Simulation summary

[r2SCAN] TaCoNi (Cmcm): enthalpy of formation = -0.19 eV atom⁻¹